Simulation summary

formula; space group; method; refractive index; birefringence
V2ZrO6Br2; No. 164; r2SCAN, of the electrons alone, at long wavelengths; 2.043; 0.050
CsIF; I4/mmm; r2SCAN, of the electrons alone, at long wavelengths; 1.725; 0.373